When Ge3Hf3N8 (R-3m, #166) is calculated with WC (remark: doubtful: it includes the strain energy of another functional's geometry), the mixing energy relative to Ge3N4 and Hf3N4 in the Fd-3m structure is 179.8 meV per atom.